Relaxed structures from a DFT study of Si on Ga's site in free-standing monolayer GaTe

They can include metastable forms and reference structures, such as a clean host or a free molecule. Learned potentials proposed many of the starting structures, and made any amorphous part.

A slab (Ga71SiTe72, charge -1), relaxed in r2SCAN+rVV10:
144
Lattice="24.3866 0 0 -12.1933 21.1194 0 0 0 21" pbc="T T F"
Te -0.008 2.464 7.608
Te -10.064 19.883 7.603
Te 4.076 2.355 7.72
Te 12.216 2.346 7.837
Te 8.154 2.351 7.78
Te -2.051 5.872 7.805
Te 2.052 5.921 7.755
Te 6.112 5.888 7.78
Te 10.178 5.877 7.821
Te -4.072 9.387 7.844
Te -0.002 9.406 7.812
Te 4.082 9.424 7.811
Te 8.139 9.408 7.837
Te -6.101 12.902 7.843
Te -2.029 12.909 7.833
Te 2.047 12.926 7.847
Te -8.134 16.41 7.803
Te -4.049 16.416 7.811
Te 0.023 16.431 7.847
Te -6.04 19.938 7.754
Te -1.992 19.944 7.811
Te 16.275 2.339 7.867
Te 20.317 2.271 7.947
Te 18.296 5.847 7.859
Te 14.237 5.865 7.852
Te 12.197 9.399 7.852
Te 16.257 9.387 7.858
Te 6.115 12.948 7.859
Te 10.162 12.927 7.865
Te 14.211 12.922 7.857
Te 4.101 16.449 7.899
Te 12.124 16.462 7.944
Te 2.076 19.943 7.86
Te 10.296 20.025 7.944
Te 8.186 16.501 8.002
Te 6.189 19.961 8.003
Ga 2.01 3.534 8.937
Ga -8.13 21.095 8.936
Ga 8.151 -0.001 9.04
Ga -1.99 3.506 9.038
Ga 6.095 3.52 9.006
Ga 0.001 7.039 9.037
Ga 4.074 7.061 9.041
Ga -10.153 17.647 9.035
Ga -6.097 17.603 9.035
Ga 0.32 0.184 9.056
Ga 10.168 3.522 9.067
Ga 14.243 3.514 9.111
Ga 18.3 3.507 9.145
Ga -4.056 7.035 9.099
Ga 8.133 7.047 9.067
Ga 12.202 7.046 9.097
Ga 16.27 7.034 9.112
Ga -6.095 10.563 9.108
Ga -2.032 10.561 9.087
Ga 2.037 10.566 9.078
Ga 6.105 10.588 9.091
Ga 10.164 10.58 9.11
Ga 14.226 10.575 9.111
Ga -8.131 14.091 9.098
Ga -4.064 14.081 9.086
Ga 0.003 14.082 9.098
Ga 4.076 14.093 9.129
Ga 12.187 14.097 9.143
Ga -2.026 17.602 9.078
Ga 2.049 17.604 9.129
Ga 0.028 21.114 9.092
Ga 16.287 0.004 9.156
Ga 8.146 14.105 9.155
Ga 6.11 17.609 9.227
Ga 10.194 17.754 9.305
Ga 8.278 21.073 9.307
Ga 4 0.001 11.364
Ga 2.001 3.466 11.365
Ga 6.089 3.516 11.431
Si 11.982 21 11.428
Ga 8.107 -0.001 11.466
Ga 10.155 3.519 11.493
Ga 14.232 3.514 11.538
Ga 22.371 3.473 11.469
Ga 0.002 7.023 11.463
Ga 4.052 7.024 11.467
Ga 8.124 7.037 11.493
Ga 12.196 7.042 11.523
Ga 16.268 7.035 11.539
Ga 20.331 7.016 11.527
Ga 2.027 10.548 11.504
Ga 6.081 10.55 11.517
Ga -6.096 10.563 11.534
Ga -2.035 10.552 11.513
Ga 10.158 10.571 11.537
Ga 14.225 10.573 11.538
Ga -4.074 14.084 11.513
Ga -0.01 14.075 11.524
Ga 16.239 14.103 11.526
Ga -6.113 17.611 11.462
Ga -2.047 17.603 11.504
Ga 14.191 17.641 11.465
Ga -0.018 21.112 11.518
Ga 18.294 3.497 11.569
Ga 4.056 14.073 11.556
Ga 8.102 14.067 11.577
Ga 12.175 14.097 11.566
Ga 2.021 17.597 11.556
Ga 4.039 21.104 11.578
Ga 6.085 17.594 11.652
Ga 10.1 17.732 11.759
Ga 8.213 21.002 11.761
Te 0.029 2.227 12.637
Te 4.044 2.335 12.641
Te -10.253 20.034 12.636
Te 8.105 2.349 12.721
Te -1.999 5.827 12.741
Te 2.023 5.806 12.681
Te 6.086 5.846 12.721
Te -0.001 9.359 12.749
Te -4.091 16.441 12.749
Te -8.149 16.478 12.739
Te -6.156 19.97 12.679
Te 12.175 2.346 12.768
Te 16.243 2.348 12.825
Te 20.353 2.358 12.802
Te 10.152 5.862 12.758
Te 14.222 5.867 12.787
Te 18.296 5.865 12.804
Te -4.058 9.376 12.778
Te 4.05 9.355 12.756
Te 8.119 9.373 12.767
Te 12.192 9.385 12.786
Te 16.258 9.388 12.789
Te -6.105 12.921 12.778
Te -2.046 12.9 12.773
Te 2.012 12.884 12.782
Te 6.069 12.865 12.812
Te 10.154 12.896 12.823
Te 14.225 12.914 12.803
Te -0.032 16.422 12.782
Te 4.02 16.402 12.845
Te 12.217 16.45 12.799
Te 1.981 19.944 12.812
Te -2.069 19.951 12.756
Te 8.094 16.359 12.884
Te 6.02 19.951 12.884
Te 9.832 19.757 13.397

A slab (Ga71SiTe72, charge -1, net moment 2 μB), relaxed in r2SCAN+rVV10:
144
Lattice="24.3866 0 0 -12.1933 21.1194 0 0 0 21" pbc="T T F"
Te -0.01 2.398 7.885
Te 4.084 2.35 7.906
Te 2.041 5.901 7.937
Te -10.119 19.916 7.911
Te -6.07 19.947 7.938
Te 8.137 2.344 7.957
Te 12.206 2.342 7.981
Te 16.255 2.341 7.991
Te 20.314 2.321 7.994
Te -2.04 5.875 7.974
Te 6.104 5.879 7.975
Te 10.169 5.878 7.979
Te 14.229 5.867 8.007
Te 18.29 5.869 7.992
Te -4.074 9.383 7.989
Te 0.004 9.393 7.97
Te 4.067 9.398 7.973
Te 8.137 9.391 7.981
Te 12.19 9.386 7.99
Te 16.262 9.383 7.991
Te -6.099 12.903 8.007
Te -2.031 12.914 7.987
Te 2.037 12.915 8.005
Te 6.104 12.928 7.996
Te 10.16 12.91 8.008
Te 14.222 12.914 7.993
Te -8.133 16.412 7.957
Te -4.053 16.417 7.971
Te 0.004 16.423 7.988
Te 4.081 16.43 8.005
Te 8.142 16.448 8.029
Te 12.174 16.422 7.996
Te -2.016 19.946 7.991
Te 6.127 19.949 8.045
Te 2.048 19.951 7.996
Te 10.222 19.988 8.042
Ga 4.08 0.004 9.159
Ga 8.132 0.003 9.225
Ga 0.123 0.081 9.225
Ga -2.03 3.515 9.2
Ga 2.037 3.529 9.155
Ga 6.099 3.516 9.205
Ga 10.165 3.521 9.236
Ga -4.066 7.041 9.249
Ga 0.006 7.044 9.217
Ga 8.137 7.048 9.239
Ga 4.064 7.051 9.225
Ga -2.032 10.559 9.246
Ga 2.034 10.556 9.244
Ga 6.101 10.568 9.247
Ga -4.06 14.083 9.249
Ga -10.16 17.594 9.205
Ga -6.097 17.599 9.216
Ga -2.03 17.594 9.244
Ga 12.207 0.003 9.25
Ga 16.265 0.005 9.269
Ga 14.228 3.513 9.255
Ga 18.288 3.517 9.256
Ga 12.192 7.045 9.253
Ga 16.264 7.043 9.257
Ga 10.161 10.558 9.256
Ga 14.226 10.561 9.255
Ga 18.289 10.553 9.259
Ga -8.134 14.087 9.25
Ga -0.003 14.084 9.254
Ga 4.072 14.087 9.264
Ga 8.132 14.092 9.27
Ga 12.194 14.082 9.261
Ga 2.037 17.6 9.26
Ga 6.101 17.596 9.29
Ga 10.176 17.636 9.298
Ga 8.172 21.117 9.299
Ga 4.063 0.035 11.585
Ga 2.052 3.498 11.589
Ga 6.1 3.519 11.635
Ga 22.334 3.496 11.628
Ga 0.007 7.034 11.645
Ga 14.199 17.583 11.634
Ga 8.113 0.004 11.654
Ga 12.19 0.002 11.678
Ga 10.161 3.519 11.671
Ga 14.225 3.511 11.684
Ga 18.283 3.514 11.691
Ga 4.054 7.033 11.653
Ga 8.133 7.045 11.667
Ga 12.19 7.044 11.68
Ga 16.264 7.042 11.685
Ga 20.323 7.027 11.679
Ga 2.03 10.547 11.673
Ga -2.032 10.553 11.681
Ga 6.09 10.554 11.683
Ga 10.157 10.556 11.685
Ga 14.226 10.561 11.69
Ga 18.29 10.553 11.688
Ga -4.065 14.085 11.677
Ga -0.009 14.08 11.682
Ga 4.065 14.08 11.692
Ga 8.116 14.081 11.698
Ga 12.188 14.079 11.689
Ga 16.242 14.095 11.68
Ga -6.106 17.605 11.651
Ga -2.04 17.595 11.673
Ga 2.027 17.596 11.695
Ga 6.092 17.591 11.719
Ga 10.141 17.61 11.738
Ga 4.055 21.116 11.697
Ga 8.133 21.102 11.731
Si 12.106 21.069 11.667
Te 0.01 2.262 12.84
Te -10.212 19.999 12.823
Te 4.069 2.343 12.893
Te 8.113 2.344 12.918
Te 12.191 2.342 12.944
Te 20.334 2.348 12.949
Te -2.01 5.835 12.906
Te 2.023 5.835 12.897
Te 6.092 5.86 12.902
Te 10.157 5.871 12.935
Te 14.224 5.866 12.932
Te 18.292 5.87 12.95
Te -4.064 9.371 12.946
Te 0.006 9.363 12.934
Te 4.052 9.364 12.937
Te 8.129 9.377 12.945
Te 12.187 9.382 12.948
Te -6.104 12.916 12.928
Te -2.039 12.91 12.942
Te 2.024 12.897 12.931
Te 10.157 12.902 12.945
Te -4.076 16.431 12.933
Te -0.018 16.42 12.948
Te -8.151 16.455 12.928
Te -2.05 19.95 12.918
Te -6.136 19.967 12.896
Te 16.247 2.343 12.959
Te 16.263 9.381 12.954
Te 6.089 12.9 12.954
Te 14.223 12.917 12.95
Te 4.057 16.415 12.969
Te 8.114 16.408 12.985
Te 12.205 16.424 12.952
Te 6.082 19.946 12.966
Te 2.017 19.952 12.954
Te 10.046 19.889 13.115

A slab (Ga71SiTe72, charge -2, net moment 1 μB), relaxed in r2SCAN+rVV10:
144
Lattice="24.3866 0 0 -12.1933 21.1194 0 0 0 21" pbc="T T F"
Te -10.046 19.882 7.561
Te 0.013 2.365 7.7
Te 4.076 2.373 7.68
Te 8.151 2.357 7.711
Te 2.037 5.877 7.73
Te 6.109 5.891 7.726
Te 10.173 5.887 7.747
Te -8.117 16.403 7.72
Te -4.037 16.408 7.728
Te -6.04 19.936 7.676
Te -1.993 19.942 7.723
Te 10.178 19.99 7.727
Te 16.273 2.343 7.778
Te 12.215 2.351 7.753
Te -2.035 5.834 7.767
Te 18.293 5.85 7.785
Te 14.233 5.875 7.772
Te -4.063 9.362 7.773
Te -0.001 9.375 7.765
Te 4.068 9.396 7.754
Te 8.135 9.42 7.774
Te 12.189 9.414 7.777
Te 16.25 9.395 7.779
Te -6.095 12.889 7.762
Te -2.026 12.89 7.758
Te 2.048 12.909 7.785
Te 6.102 12.932 7.795
Te 10.145 12.949 7.803
Te 14.201 12.94 7.787
Te 0.029 16.418 7.76
Te 4.101 16.436 7.823
Te 12.135 16.496 7.847
Te 2.066 19.934 7.764
Te 20.317 2.276 7.896
Te 8.154 16.464 7.944
Te 6.169 19.947 7.943
Ga -12.044 21.086 8.894
Ga -8.107 21.113 8.877
Ga 8.156 -0.001 8.959
Ga 2.029 3.515 8.978
Ga 6.104 3.528 8.956
Ga 10.172 3.529 8.988
Ga 14.246 3.519 9.023
Ga -0.001 7.015 9.012
Ga 4.062 7.042 8.998
Ga 16.268 7.043 9.032
Ga 20.334 7.011 9.04
Ga 8.133 7.062 9.001
Ga 12.2 7.061 9.019
Ga -6.089 10.548 9.027
Ga -2.032 10.545 9.021
Ga 2.034 10.553 9.021
Ga 6.088 10.582 9.032
Ga 10.162 10.606 9.043
Ga 14.219 10.593 9.034
Ga -8.124 14.087 9.019
Ga -4.06 14.07 9.004
Ga 0.004 14.072 9.021
Ga -10.147 17.625 8.987
Ga -6.087 17.593 8.954
Ga -2.012 17.596 8.988
Ga 2.054 17.595 9.047
Ga 0.031 21.112 9
Ga 16.269 0.003 9.069
Ga -2.006 3.483 9.051
Ga 18.291 3.509 9.075
Ga 4.076 14.089 9.072
Ga 8.117 14.087 9.144
Ga 12.17 14.144 9.06
Ga 6.098 17.592 9.197
Ga 8.263 21.057 9.238
Ga 10.145 17.738 9.253
Si 12.13 20.622 11.231
Ga 4.084 0.027 11.301
Ga 8.129 0.003 11.385
Ga 1.948 3.437 11.404
Ga 6.09 3.53 11.381
Ga 10.16 3.529 11.414
Ga -0.004 6.995 11.442
Ga 4.031 7.012 11.425
Ga 8.124 7.06 11.427
Ga 12.194 7.064 11.445
Ga -2.035 10.538 11.447
Ga 2.025 10.54 11.448
Ga -8.126 14.087 11.447
Ga -4.067 14.072 11.431
Ga -0.008 14.068 11.448
Ga -10.082 17.587 11.419
Ga -6.07 17.596 11.381
Ga -2.019 17.597 11.413
Ga -0.009 21.111 11.427
Ga 22.398 3.437 11.476
Ga 14.236 3.521 11.45
Ga 18.287 3.506 11.497
Ga -4.042 6.998 11.47
Ga 16.265 7.05 11.46
Ga -6.088 10.547 11.452
Ga 6.063 10.563 11.458
Ga 10.157 10.621 11.47
Ga 14.216 10.606 11.462
Ga 4.065 14.079 11.503
Ga 12.144 14.186 11.484
Ga 2.042 17.583 11.475
Ga 10.881 18.508 11.458
Ga 4.023 21.1 11.487
Ga 8.066 14.161 11.569
Ga 6.166 17.544 11.623
Ga 8.216 20.997 11.706
Te 0.003 2.152 12.599
Te 4.071 2.338 12.609
Te 8.12 2.35 12.645
Te -10.129 19.992 12.555
Te -6.109 19.957 12.61
Te 12.179 2.348 12.676
Te 16.23 2.348 12.738
Te 20.316 2.361 12.741
Te -2.011 5.814 12.713
Te 2.024 5.797 12.67
Te 6.096 5.861 12.662
Te 10.155 5.872 12.679
Te 14.218 5.876 12.699
Te 18.28 5.876 12.729
Te 4.045 9.346 12.698
Te -4.061 9.365 12.707
Te -0.005 9.353 12.691
Te 8.123 9.396 12.693
Te 12.188 9.406 12.707
Te 16.248 9.405 12.706
Te -6.091 12.897 12.696
Te -2.045 12.892 12.695
Te 2.005 12.88 12.709
Te 10.154 12.939 12.748
Te 14.206 12.957 12.706
Te -8.046 16.43 12.691
Te -4.05 16.433 12.662
Te -0.02 16.417 12.697
Te 12.262 16.54 12.716
Te -2.054 19.948 12.665
Te 1.97 19.938 12.725
Te 6.052 12.851 12.763
Te 4.02 16.408 12.776
Te 8.171 16.412 12.792
Te 5.993 19.955 12.774
Te 9.691 19.769 13.439

A slab (Ga71SiTe72, net moment 1 μB), relaxed in HSE06:
144
Lattice="24.5458 0 0 -12.2729 21.2573 0 0 0 21" pbc="T T F"
Te -0.003 2.411 7.887
Te 4.107 2.371 7.902
Te 8.197 2.364 7.949
Te 2.054 5.931 7.93
Te 6.146 5.917 7.949
Te -10.186 20.049 7.887
Te -6.109 20.07 7.93
Te 20.444 2.339 7.991
Te 12.282 2.361 7.971
Te 16.367 2.359 7.981
Te -2.053 5.911 7.953
Te 10.235 5.909 7.966
Te 14.323 5.904 7.978
Te 18.409 5.9 7.98
Te -4.095 9.448 7.981
Te 16.364 9.448 7.983
Te -0.002 9.457 7.964
Te 4.097 9.463 7.964
Te 8.186 9.457 7.971
Te 12.275 9.452 7.978
Te -6.138 12.987 7.981
Te -2.046 12.99 7.975
Te 2.049 12.997 7.978
Te 6.141 13.004 7.981
Te 10.226 12.995 7.981
Te 14.314 12.993 7.98
Te -8.181 16.524 7.953
Te -4.084 16.527 7.964
Te 0.007 16.533 7.978
Te 4.102 16.54 7.994
Te 12.248 16.536 7.991
Te 8.198 16.558 8.016
Te -2.03 20.074 7.964
Te 2.059 20.074 7.981
Te 6.165 20.078 8.016
Te 10.288 20.111 8.045
Ga 4.103 0.001 9.136
Ga 2.052 3.553 9.136
Ga 8.192 0 9.202
Ga 12.283 -0.001 9.225
Ga 16.374 0 9.243
Ga 0.132 0.076 9.216
Ga -2.042 3.543 9.182
Ga 6.144 3.547 9.183
Ga 10.234 3.545 9.214
Ga 14.323 3.541 9.23
Ga 18.408 3.54 9.237
Ga -4.09 7.083 9.227
Ga 0.001 7.087 9.197
Ga 4.096 7.094 9.202
Ga 8.188 7.091 9.214
Ga 12.277 7.088 9.227
Ga 16.366 7.084 9.233
Ga -6.138 10.628 9.236
Ga -2.046 10.629 9.226
Ga 2.047 10.631 9.221
Ga 6.14 10.638 9.225
Ga 10.229 10.633 9.231
Ga 14.318 10.631 9.233
Ga -8.183 14.174 9.227
Ga -4.091 14.171 9.227
Ga 0 14.171 9.23
Ga 4.093 14.174 9.237
Ga 8.187 14.18 9.243
Ga 12.27 14.171 9.238
Ga -10.226 17.717 9.182
Ga -6.135 17.715 9.198
Ga -2.043 17.714 9.221
Ga 2.049 17.715 9.237
Ga 6.141 17.717 9.264
Ga 10.238 17.746 9.282
Ga 8.215 21.25 9.282
Ga 4.088 0.031 11.585
Ga 2.071 3.524 11.585
Ga 6.146 3.548 11.636
Ga 22.483 3.52 11.634
Ga 0.003 7.075 11.65
Ga -6.144 17.722 11.65
Ga 14.29 17.711 11.634
Ga 8.173 0.002 11.656
Ga 12.264 -0.002 11.677
Ga 10.23 3.544 11.666
Ga 14.319 3.541 11.683
Ga 18.403 3.538 11.69
Ga 4.088 7.077 11.656
Ga 8.184 7.087 11.666
Ga 12.275 7.087 11.679
Ga 16.366 7.084 11.686
Ga 20.459 7.069 11.682
Ga -6.138 10.628 11.689
Ga -2.047 10.623 11.679
Ga 2.043 10.622 11.673
Ga 6.13 10.622 11.677
Ga 10.226 10.63 11.683
Ga 14.318 10.631 11.686
Ga -4.096 14.173 11.679
Ga -0.006 14.168 11.682
Ga 4.086 14.166 11.69
Ga 8.169 14.166 11.697
Ga 12.265 14.169 11.69
Ga 16.352 14.183 11.682
Ga -2.053 17.716 11.673
Ga 2.038 17.712 11.69
Ga 6.131 17.711 11.717
Ga 10.2 17.723 11.738
Ga 4.079 21.249 11.697
Ga 8.176 21.229 11.738
Si 12.195 21.212 11.679
Te 0.029 2.287 12.825
Te -10.278 20.139 12.825
Te 4.093 2.363 12.876
Te 8.175 2.365 12.906
Te 12.267 2.362 12.927
Te 16.358 2.361 12.944
Te 20.461 2.366 12.936
Te -2.023 5.87 12.911
Te 2.039 5.866 12.886
Te 6.135 5.898 12.906
Te 10.224 5.903 12.923
Te 14.317 5.904 12.934
Te 18.41 5.901 12.939
Te -4.087 9.437 12.933
Te 0 9.429 12.919
Te 4.084 9.431 12.922
Te 8.179 9.442 12.927
Te 12.271 9.447 12.934
Te 16.362 9.447 12.938
Te -6.144 12.999 12.933
Te -2.053 12.986 12.932
Te 2.037 12.98 12.933
Te 6.125 12.974 12.941
Te 10.224 12.986 12.944
Te 14.316 12.993 12.94
Te -4.108 16.543 12.919
Te -0.014 16.531 12.933
Te 4.076 16.525 12.95
Te 12.279 16.537 12.936
Te -8.201 16.57 12.911
Te -6.173 20.09 12.886
Te -2.063 20.079 12.922
Te 2.025 20.075 12.941
Te 8.167 16.513 12.969
Te 6.111 20.074 12.969
Te 10.096 20.001 13.113

A slab (Ga71SiTe72, net moment 1 μB), relaxed in HSE06:
144
Lattice="24.5458 0 0 -12.2729 21.2573 0 0 0 21" pbc="T T F"
Te 0 2.404 7.956
Te 4.109 2.358 8.012
Te 8.191 2.363 8.032
Te 12.274 2.362 8.039
Te 16.356 2.362 8.035
Te 20.437 2.356 8.018
Te -2.053 5.911 8.018
Te 2.054 5.912 8.016
Te 6.145 5.911 8.037
Te 10.231 5.912 8.045
Te 14.316 5.911 8.046
Te 18.401 5.91 8.039
Te 0 9.449 8.04
Te -6.125 20.069 8.033
Te -2.04 20.071 8.037
Te 2.042 20.071 8.039
Te 6.129 20.069 8.039
Te -4.096 9.45 8.051
Te 4.097 9.451 8.05
Te 8.186 9.457 8.057
Te 12.273 9.459 8.059
Te 16.36 9.457 8.057
Te -6.14 12.994 8.062
Te -2.047 12.987 8.053
Te 2.048 12.988 8.053
Te 6.141 12.995 8.063
Te 10.231 13.001 8.069
Te 14.315 13.001 8.069
Te -8.189 16.543 8.064
Te -4.092 16.529 8.056
Te 0.001 16.528 8.05
Te 4.093 16.53 8.058
Te 8.191 16.545 8.069
Te 12.271 16.542 8.076
Te -10.232 20.084 8.067
Te 10.239 20.088 8.078
Ga 2.046 3.538 9.23
Ga 22.501 3.538 9.233
Ga 4.107 0.002 9.274
Ga 8.19 0 9.29
Ga 12.274 -0.001 9.291
Ga 16.357 0 9.293
Ga 20.441 0.002 9.284
Ga 0.009 0.073 9.316
Ga 6.146 3.546 9.279
Ga 10.231 3.546 9.291
Ga 14.316 3.546 9.292
Ga 18.4 3.546 9.283
Ga 0 7.079 9.272
Ga 4.093 7.083 9.29
Ga 8.186 7.091 9.298
Ga 12.273 7.092 9.303
Ga 16.36 7.09 9.3
Ga 20.453 7.082 9.291
Ga -6.138 10.631 9.311
Ga -2.046 10.624 9.3
Ga 2.046 10.624 9.3
Ga 6.138 10.631 9.31
Ga 10.229 10.637 9.315
Ga 14.317 10.637 9.315
Ga -8.183 14.18 9.32
Ga -4.09 14.168 9.31
Ga 0 14.167 9.305
Ga 4.09 14.168 9.311
Ga 8.183 14.181 9.321
Ga 12.273 14.18 9.327
Ga -10.23 17.728 9.319
Ga -6.135 17.717 9.305
Ga -2.043 17.714 9.3
Ga 2.044 17.714 9.302
Ga 6.135 17.717 9.31
Ga 10.231 17.73 9.327
Ga 4.143 0.014 11.723
Ga 20.404 0.011 11.733
Ga 2.066 3.489 11.681
Ga 6.154 3.546 11.732
Ga 10.231 3.544 11.744
Ga 14.314 3.544 11.745
Ga 18.391 3.546 11.736
Ga 22.48 3.49 11.684
Ga 0 7.059 11.723
Ga 4.086 7.06 11.745
Ga 20.46 7.059 11.746
Ga -4.073 21.25 11.745
Ga 0 21.255 11.744
Ga 4.073 21.25 11.749
Ga 8.185 7.089 11.751
Ga 12.273 7.091 11.756
Ga 16.361 7.089 11.752
Ga -6.131 10.62 11.764
Ga -2.043 10.614 11.753
Ga 2.043 10.614 11.753
Ga 6.131 10.62 11.763
Ga 10.228 10.636 11.768
Ga 14.318 10.636 11.768
Ga -8.178 14.179 11.775
Ga -4.087 14.165 11.762
Ga 0 14.162 11.758
Ga 4.087 14.165 11.763
Ga 8.177 14.178 11.777
Ga 12.273 14.183 11.78
Ga -10.217 17.716 11.772
Ga -6.13 17.719 11.758
Ga -2.041 17.713 11.753
Ga 2.04 17.713 11.755
Ga 6.13 17.719 11.764
Ga 10.215 17.718 11.78
Si 12.27 21.127 11.799
Te 0.001 2.23 12.9
Te 4.105 2.365 12.981
Te 8.188 2.362 12.993
Te 12.272 2.361 12.996
Te 16.357 2.362 12.995
Te 20.441 2.366 12.985
Te -2.026 5.841 12.969
Te 2.027 5.841 12.967
Te 6.141 5.898 12.997
Te 10.227 5.903 13.002
Te 14.318 5.903 13.003
Te 18.404 5.898 12.999
Te -4.082 9.423 13.005
Te 0 9.414 12.994
Te 4.082 9.423 13.004
Te 8.182 9.446 13.013
Te 16.364 9.446 13.013
Te 12.273 9.45 13.016
Te -6.129 12.983 13.017
Te -2.043 12.975 13.01
Te 2.042 12.975 13.01
Te 6.129 12.981 13.018
Te 10.227 12.996 13.027
Te 14.319 12.997 13.026
Te -8.173 16.547 13.027
Te -4.086 16.532 13.007
Te -0.001 16.527 13.007
Te 4.085 16.531 13.01
Te 8.172 16.544 13.032
Te 12.274 16.555 13.029
Te -10.137 20.09 13.025
Te -6.119 20.084 13.005
Te -2.034 20.076 13.004
Te 2.032 20.075 13.005
Te 6.117 20.083 13.011
Te 10.127 20.083 13.044

A slab (Ga71SiTe72, charge -1), relaxed in HSE06:
144
Lattice="24.5458 0 0 -12.2729 21.2573 0 0 0 21" pbc="T T F"
Te -10.144 20.028 7.581
Te 10.144 20.028 7.582
Te -6.114 12.961 7.742
Te 6.114 12.961 7.741
Te 10.217 12.963 7.713
Te 14.329 12.963 7.713
Te -8.149 16.494 7.692
Te -4.077 16.529 7.747
Te 4.077 16.529 7.747
Te 8.149 16.494 7.692
Te 12.273 16.51 7.652
Te -6.132 20.091 7.749
Te 6.132 20.091 7.749
Te 8.155 2.367 7.801
Te 12.273 2.363 7.794
Te 16.391 2.367 7.801
Te 6.115 5.89 7.807
Te 10.218 5.893 7.785
Te 14.328 5.893 7.786
Te 18.431 5.89 7.807
Te -4.065 9.415 7.791
Te 0 9.405 7.835
Te 4.065 9.415 7.791
Te 8.167 9.424 7.766
Te 12.273 9.424 7.751
Te 16.379 9.424 7.766
Te -2.037 12.972 7.779
Te 2.037 12.972 7.779
Te 0 16.533 7.767
Te -2.047 20.086 7.781
Te 2.047 20.086 7.781
Te 0 2.227 7.907
Te 4.013 2.405 7.896
Te 20.533 2.405 7.896
Te -2.01 5.82 7.95
Te 2.011 5.82 7.95
Ga 12.273 14.165 8.933
Ga -10.214 17.713 8.879
Ga 10.214 17.713 8.878
Ga 12.273 -0.002 9.037
Ga 10.214 3.534 9.041
Ga 14.332 3.534 9.041
Ga 8.165 7.071 9.037
Ga 12.273 7.072 9.022
Ga 16.381 7.071 9.037
Ga -6.118 10.609 9.014
Ga 6.118 10.609 9.014
Ga 10.223 10.616 8.99
Ga 14.323 10.616 8.99
Ga -8.171 14.153 8.965
Ga -4.089 14.167 9.003
Ga 0 14.171 9.023
Ga 4.089 14.167 9.003
Ga 8.171 14.153 8.965
Ga -6.142 17.714 8.97
Ga -2.047 17.715 9.015
Ga 2.047 17.715 9.015
Ga 6.141 17.714 8.97
Ga 12.273 20.927 9.016
Ga -8.218 21.232 8.986
Ga 8.218 21.232 8.986
Ga -4.105 21.254 9.033
Ga 4.105 21.254 9.033
Ga 6.11 3.539 9.082
Ga 18.436 3.539 9.083
Ga -4.078 7.066 9.088
Ga 4.078 7.066 9.088
Ga -2.04 10.615 9.055
Ga 2.04 10.615 9.055
Ga 0 7.073 9.165
Ga -1.932 3.451 9.269
Ga 1.932 3.451 9.269
Ga 10.257 17.745 11.331
Ga 14.289 17.745 11.331
Ga 4.031 0.008 11.441
Ga 20.515 0.007 11.441
Si -0.001 0.226 11.405
Ga 10.228 10.628 11.442
Ga 14.318 10.628 11.442
Ga -8.191 14.186 11.417
Ga 8.191 14.186 11.417
Ga 12.273 14.173 11.385
Ga -6.156 17.721 11.423
Ga 6.156 17.721 11.423
Ga 8.15 0.003 11.487
Ga 12.273 -0.001 11.489
Ga 16.396 0.003 11.486
Ga 6.103 3.546 11.532
Ga 10.215 3.535 11.494
Ga 14.331 3.535 11.494
Ga 18.443 3.546 11.532
Ga -4.09 7.128 11.534
Ga 4.09 7.128 11.534
Ga 8.171 7.08 11.49
Ga 12.273 7.079 11.474
Ga 16.375 7.08 11.49
Ga -6.139 10.65 11.466
Ga -2.048 10.645 11.509
Ga 2.048 10.645 11.508
Ga 6.139 10.65 11.466
Ga -4.1 14.185 11.456
Ga 0 14.187 11.475
Ga 4.1 14.185 11.455
Ga -2.053 17.722 11.467
Ga 2.053 17.722 11.467
Ga 0 7.105 11.616
Ga -1.888 3.54 11.751
Ga 1.889 3.54 11.751
Te 12.273 16.54 12.602
Te -8.225 16.558 12.636
Te 8.225 16.558 12.636
Te -10.358 20.089 12.579
Te 10.357 20.088 12.579
Te 12.273 2.361 12.738
Te 10.229 5.906 12.733
Te 14.317 5.906 12.732
Te 8.188 9.462 12.71
Te 12.273 9.455 12.7
Te 16.358 9.462 12.711
Te -6.159 13.019 12.698
Te -2.056 13.025 12.726
Te 2.056 13.025 12.726
Te 6.159 13.019 12.698
Te 10.238 13.002 12.663
Te 14.308 13.003 12.663
Te -4.115 16.548 12.697
Te 4.115 16.548 12.697
Te 0 16.55 12.719
Te -6.191 20.065 12.697
Te -2.06 20.076 12.726
Te 2.06 20.076 12.726
Te 6.19 20.065 12.697
Te 4.079 2.327 12.769
Te 20.467 2.327 12.769
Te 8.175 2.357 12.753
Te 16.371 2.357 12.753
Te 6.142 5.919 12.771
Te 18.404 5.919 12.771
Te -2.097 5.993 12.84
Te 2.097 5.993 12.84
Te -4.118 9.505 12.759
Te 0 9.51 12.793
Te 4.118 9.505 12.758
Te 0 2.849 13.419
